Computed values

Within r2SCAN + T-matrix and Boltzmann transport, palladium replacing silicon in 4H-silicon carbide (P6_3mc, No. 186) (polytype 4H, Si h-site, defect charge -1, spin 2S = 3, no carrier-phonon scattering, orientational average) (remark: this method missed its lab check on dopants that give free carriers; the defect's scattering is probably a little low; leaves out scattering by the defect's spin or reorientation) is found to have a lattice thermal conductivity at room temperature for a defect concentration of 1 × 10¹⁷ cm⁻³ of 423 W/m-K, a phononic thermal conductivity at room temperature with 1 × 10¹⁸ defects per cubic centimeter of 393 W/m-K, a lattice thermal conductivity at room temperature for a defect concentration of 1 × 10¹⁹ cm⁻³ of 312 W/m-K and a lattice thermal conductivity at room temperature for a defect concentration of 1 × 10²⁰ cm⁻³ of 162 W/m-K.

Within r2SCAN + T-matrix and Boltzmann transport, iodine on a lattice site in carbon (C) (Fd-3m, No. 227) (defect charge +1, concentration 1e20 cm⁻³, carrier-phonon scattering not included) (remark: this method missed its lab check on dopants that give free carriers) is found to have a LTC at room temperature with a 20 nm boundary MFP of 56.6 W/m-K, a LTC at room temperature with a 100 nm boundary MFP of 132 W/m-K and a LTC at room temperature with a 1000 nm boundary MFP of 210 W/m-K.

Within r2SCAN + T-matrix and Boltzmann transport, C on N's site in wurtzite AlN (P63mc) (charge -1, no free-carrier scattering, averaged over directions) (remark: this method missed its lab check on dopants that give free carriers; the defect's scattering is probably a little low; the change in the bonds probably reaches beyond the atoms calculated) is found to have a lattice thermal conductivity at room temperature for a defect concentration of 1 × 10¹⁷ cm⁻³ of 344 W/m-K, a phononic thermal conductivity at room temperature with 1 × 10¹⁸ defects per cubic centimeter of 344 W/m-K, a lattice thermal conductivity at room temperature for a defect concentration of 1 × 10¹⁹ cm⁻³ of 339 W/m-K, a lattice thermal conductivity at room temperature for a defect concentration of 1 × 10²⁰ cm⁻³ of 303 W/m-K and a lattice part of the thermal conductivity at room temperature with 1 × 10²¹ defects per cm³ of 186 W/m-K.